Compound, Theory, Remark, k_terrace per path for hopping (T = 25 °C) [s⁻¹], k_terrace per path for hopping (T = 100 °C) [s⁻¹], k_terrace per path for hopping (T = 250 °C) [s⁻¹], k_terrace per path for hopping (T = 400 °C) [s⁻¹]
single Mg atom adsorbed at a close-packed step of Au(100), transition-state theory on RPBE with r²SCAN+rVV10's prefactor, the same calculation in r2SCAN+rVV10 missed its lab check on barriers, 94, 14000, 4.2e+06, 9.9e+07